Simulation summary

At the HSE level, Cu4Ti3Nb2 in P-3m1, #164 (on the lattice of Nb2Ti3Mo4) shows an electronic DOS in a window of about ±0.2 eV centered on the Fermi energy of 0.805 states/eV per atom.